First-principles data

Task: estimate the GGA-PBEsol result for monoclinic GaAl3O6 in Pm (ε_biax = +2.4% in the (001) plane).
Answer: distance from oxygen to the furthest atom in its first coordination sphere 2.053 Å and lattice strain Δd/d0 of the (001) planes -1.399 %

Task: estimate the GGA-PBEsol result for tetragonal LaRhSi3 in I4mm.
Answer: mean atomic volume 17.7 Å³/atom